DFT results

Compound, Symmetry, Theory, Remark, "E_mix (ref. PdP2O6 and PdP2S6, both Pmna) [meV/atom]"
Pd2P4S5O7, P1, r²SCANh, doubtful: the cell and its end members may not have kept one structure, -3.010